Calculated properties

crystal & space group & case & theory & remark & result \\
\hline
siloxane-terminated α-quartz SiO$_{2}$(0001), bare & - & etch step (*O)2SiF2 + HCl(g) → (*O)SiClF2 + *OH (HCl breaking the Si-O back bond; once the site has reacted with 2 HF), 1.44 nm² cell & transition-state theory on HSE06-D3(BJ)//r²SCAN+rVV10 & r2SCAN+rVV10 missed its lab check on barriers & log base 10 of the number of barrier crossings per second per open site from the gas at 25 °C and 1 Torr -15.1; log base 10 of the number of barrier crossings per second per open site from the gas at 250 °C and 1 Torr -7.7; log base 10 of the number of barrier crossings per second per open site from the gas at 600 °C and 1 Torr -3.7; log10 of the rate constant in s⁻¹ for reaction from the adsorbed state at 25 °C -9.6; log10 of the rate constant in s⁻¹ for reaction from the adsorbed state at 250 °C -0.8 \\
zinc-blende GaAs & F-43m & tin replacing arsenic, charge +1, 2 unpaired electrons & PBEsol & rough, as its electronic state depends on the k-points & minimum principal value of the onsite force-constant tensor Φ$_{ii}$ of the tin atom 8.3 eV/Å²; on-site IFC of Sn (intermediate axis) 8.3 eV/Å²; on-site force constant of Sn along the stiffest direction 10.8 eV/Å² \\
3C-SiC & F-43m & B on Si's site next to a vacancy of Si, 3C polytype, charge -1, spin 1, about Cs symmetry, nucleus: Si with 4 C at 1.84 to 1.90 Å, 1.84 Å from the atom with the most spin & HSE06 & the ground state is unsure; may be spin-contaminated & spin density integrated over the atom's Voronoi cell 0.009 electrons; spin-up minus spin-down s occupation in the atom's PAW sphere -0.003 electrons; integrated p spin density inside the atomic PAW sphere -0.008 electrons; d contribution to the site's PAW-sphere spin magnetisation 0.011 electrons \\
gaseous Cr(CO)4(SMe2) & - & name: tetracarbonyl(dimethyl sulfide)chromium & binary-encounter-Bethe (BEB) theory on G0W0 levels//ωB97X-D3(BJ) & not checked against measurements & peak value of the total electron ionisation cross-section Q$_{ion}$ 27.0 Å²; incident electron energy at maximum ionization cross section 84 eV \\